Simulation summary

1. gas-phase reaction Fe(hfac)2 → Fe(hfac) + hfac, hfac: hexafluoroacetylacetonato: PBE0-D3(BJ) Fe-O bond distance to the departing ligand in the reactant complex 1.951 Å, Wiberg-Mayer bond order to the leaving group (total) 0.64, q$_{Bader}$(leaving ligand) in the reactant -0.77 e, D$_e$ (frozen fragment geometries) 542 kJ/mol
2. amorphous InGaZnO4 of low density (4.75 g/cm³), O atom (bonded to 2 Ga and 1 Zn; 2.22 Å from the defect) at interstitial H (charge -1; as a hydroxyl; nearest metals In at 2.7 Å, In at 2.8 Å, In at 2.8 Å, Ga at 2.8 Å and Ga at 2.9 Å): r2SCAN (remark: not checked against measurements; a learned potential made the glass; it may ionize in a larger cell; metals trap two of the electrons, and in HSE06 such forms are almost never as stable as charge +1; includes a lasting rearrangement of the glass; without the cell's charged background, about 0.2 eV higher per unit of positive charge; with the core hole its sign may differ) O 1s binding energy shift in the initial-state approximation, relative to the O mean in the pristine film 0.48 eV, initial-state O 1s core-level binding energy shift relative to the same atom in the defect-free structure 0.25 eV
3. amorphous In2O3, O atom (neighbours In at 2.08 Å (which has 5 O), In at 2.15 Å (6 O), In at 2.15 Å (6 O); 3.3 Å from the defect) at an O vacancy holding one H (charge +1; as H on metal; the missing O was bonded to 3 In; nearest metals In at 2.3 Å, In at 2.7 Å, In at 2.8 Å, In at 2.8 Å and In at 3.6 Å): r2SCAN (remark: not checked against measurements; a learned potential made the glass; without the cell's charged background, about 0.2 eV higher per unit of positive charge; with the core hole its sign may differ) O 1s binding energy shift in the initial-state approximation, relative to the O mean in the pristine film -0.29 eV, initial-state O 1s core-level binding energy shift relative to the same atom in the defect-free structure 0.24 eV
4. intermediate in the aqueous cleavage of the Si-Br bond of SiH3-Br by HF2⁻, 3 further explicit waters, etchant at 1 mol/L, associative path; at this point: adduct: ωB97M-V/SMD//B3LYP-D4 WBI(Si–Br_leaving) 0.29, net atomic charge of the silicon centre from intrinsic atomic orbitals 0.98 e, IAO partial charge of the leaving bromine atom -0.81 e, Wiberg index of the Si–F bond just formed 0.49
5. hydroxylated monoclinic ZrO$_2$(-111) with 4.5 bridging OH nm⁻², inhibitor layer of (dimethylamino)trimethylsilane (bound by SiMe3(NMe2) + H* → SiC3H9* + C2H7N), in-plane cell area 1.33 nm²: ωB97M-V//r2SCAN+rVV10 (remark: r2SCAN+rVV10 missed its lab check on layers' densities and losses) reaction energy per newly adsorbed molecule as the surface density rises from 0 to 0.8 molecules/nm² -1.08 eV, reaction energy per newly adsorbed molecule as the surface density rises from 0.8 to 1.5 molecules/nm² -1.14 eV, reaction energy per newly adsorbed molecule as the surface density rises from 1.5 to 2.3 molecules/nm² -1.13 eV, reaction energy per newly adsorbed molecule as the surface density rises from 2.3 to 3 molecules/nm² -1.06 eV, reaction energy per newly adsorbed molecule as the surface density rises from 3 to 3.8 molecules/nm² 0.72 eV
6. ionizing electron–TaO(NH$_2$)$_3$ collision producing TaO(NH$_2$)$_2$ + NH$_2$⁺ + 2e in the gas phase: B2GP-PLYP-D3(BJ)//ωB97X-D3(BJ) (remark: not checked against measurements) minimum energy thermochemically required for the reaction at 0 K 15.56 eV
7. decomposition of surface-bound SiH$_3$OCH$_3$ to surface-bound CH$_3$O and SiH$_3$ on silicon-terminated NbSi$_2$(10-12): rev-vdW-DF2 (remark: this method missed its lab check; the barrier may be too low, as DFT didn't follow the whole path) intrinsic activation energy of the surface step, from the adsorbed reactant 0.26 eV, transition-state energy referenced to the vapour-phase reactant -0.92 eV
8. wurtzite-structure AlN with 6.25% cation-site occupancy by silicon and 2.08% charge-compensating metal-site vacancies, (0001) film, 0% epitaxial strain, one Al$_{44}$Si$_3$N$_{48}$ SQS supercell, single-domain state: LDA (remark: the same calculation in r2SCAN+rVV10 missed its lab check) d$_{33}$,f along the film normal 4.63 pm/V
9. amorphous multicomponent oxide with In, Ga and Zn cations in a mole ratio of 1:1:2, H atom (of a hydroxyl; nearest O at 0.966 and 2.62 Å; its O has Zn at 1.91 Å (which has 4 O), Zn at 2.05 Å (5 O)) at interstitial H (charge -1; as a hydroxyl; nearest metals Zn at 2.5 Å, Zn at 2.6 Å, Ga at 2.9 Å, In at 3.4 Å and Ga at 3.5 Å): LAK on r2SCAN geometries (remark: such values missed their lab check, which had only other elements; a learned potential made the glass; metals trap two of the electrons, and in HSE06 such forms are almost never as stable as charge +1) C_Q(²H) 0.304 MHz, quadrupole asymmetry parameter η 0.06
10. AlN (wurtzite), Ga content 12.5% and Gd content 12.5% of cation sites, relaxed lattice parameters and positions (zero stress), one Al$_{36}$Ga$_6$Gd$_6$N$_{48}$ SQS, no configurational averaging: HSE06 (remark: this method missed its lab check; 4f levels left out) calculated band gap E$_g$ (counting any defect levels) 4.29 eV
11. aqueous oxidation of the Si-Si bond of SiH3-SiH3 (a cluster model of silicon) by H2O2 with HCl, +3 explicit H2O, [preassociated etchant] = 1 M, one-step oxidation: ωB97M-V/SMD//B3LYP-D4 (remark: this method missed its lab check) reactant complex (RC) electronic energy relative to infinitely separated reactants -12.1 kJ/mol, electronic energy of the transition state relative to the separated reactants (2 Si-O bonds form, Si-Si breaks, O-O breaks and H transfer) 96.8 kJ/mol, E$_{elec}$(PC) rel. to isolated reactants -532.6 kJ/mol
12. amorphous SiO2 with 4.1 Si-CH3 per nm², recoil ejection of Si(CH3)2 from the surface, entire Si(CH$_3$)$_2$ fragment knocked perpendicularly away from the surface, initially held by 2 Si–O bonds with its Si atom 2.64 Å lower than the highest atom, lateral cell area 1.45 nm², 0 K: r2SCAN molecular dynamics (remark: not checked against measurements; a learned potential made the glass) estimated asymptotic outward kinetic energy of SiO(CH$_3$)$_2$ for an initial recoil energy of 15.83 eV 0.32 eV
13. w-AlN:Sc with Sc at 33.3% of cation sites, (0001) epitaxial film, biaxial strain of -2%, alloy modelled by one Al$_{32}$Sc$_{16}$N$_{48}$ SQS, spatially uniform P reversal passing through hexagonal BN-like layers: r2SCAN+rVV10 volume per cation site (TS) 20.28 Å^3, c/a ratio at the saddle point 1.434, calculated band gap E$_g$ (at the transition state) 1.78 eV
14. amorphous Ga-Zn-O with Ga:Zn = 1:2, Zn atom (bonded to 4 O; 3.31 Å from the defect) at an O vacancy (charge 0; the missing O was bonded to 2 Ga and 2 Zn; nearest metals Ga at 1.6 Å, Ga at 1.7 Å, Zn at 2.6 Å, Zn at 2.8 Å and Zn at 3.3 Å): LAK on r2SCAN geometries (remark: such values missed their lab check; a learned potential made the glass; includes a lasting rearrangement of the glass) ⁶⁷Zn NQCC (C_Q) 24.2 MHz
15. gas-phase ion-pair formation e⁻ + MoCp2(OMe) → MoCp(OMe)⁺ + Cp⁻ + e⁻: B2GP-PLYP-D3(BJ)//ωB97X-D3(BJ) (remark: not checked against measurements) minimum energy thermochemically required for the reaction at 0 K 7.49 eV
16. oxygen vacancy in an O-rich W(110)/m-HfO$_2$(010)/W(110) stack (5.6 additional O per nm²), distance to the outermost electrode plane 1.8 Å, interface 1, neighbours: 2 Hf, 2 W, sheet density 9.4×10¹³ cm⁻²: r2SCAN (remark: one site in one model; includes a wider rearrangement of the stack; not checked against measurements) defect formation energy for electrons exchanged with the electrode Fermi level, with respect to O$_2$ molecules 4.79 eV, O scavenging energy, site to electrode interstitial (negative if favorable) 4.96 eV, ΔE(O: this site → nearer interface), negative if favorable 0.73 eV